1. hexagonal antiperovskite Ba3NSb: r2SCAN+rVV10 formation energy -1.13 eV/atom
2. CoFeSi2 in No. 4: r²SCAN net magnetic moment 0.26 μB/atom